Simulation summary

r2SCAN on r2SCAN+rVV10 geometries predicts that a freestanding (001)-oriented ZrO2 thin film 6 cation layers thick, cut from the ferroelectric orthorhombic Pca2_1 phase (polar axis c, with 1 × (O²⁻ added on the positive face and O²⁻ taken off on the negative face) per 27 Å² cell, faces named by its polarization as cut) (remark: not checked against measurements; the film left that phase as it relaxed, and what it became depends on the search; rough, as the bare film leaves this phase) has an energy change from the bare film (per pair of charges put on the faces, negative if favorable) of 0.000 eV.

one-shot HSE06 on r2SCAN+rVV10 orbitals and geometries gives a freestanding (001)-oriented Hf0.5Zr0.5O2 thin film 6 cation layers thick, cut from the ferroelectric orthorhombic Pca2_1 phase (polar axis c, Hf and Zr in alternate planes, with 1 × (O replaced by N on the positive face and O replaced by F on the negative face) per 26 Å² cell) (remark: not checked against measurements; rough, as the bare film leaves this phase) an energy change from the bare film (per pair of charges put on the faces, taking up HF and NH3 and giving off H2O, negative if favorable) of 2.676 eV.